Computed values

Within HSE, Cs4Na3LiSe4 (space group I-42m) (remark: doubtful: it includes the strain energy of another functional's geometry) is found to have an energy of mixing from CsNaSe and CsLiSe in the P4/nmm structure of 9.953 meV/atom.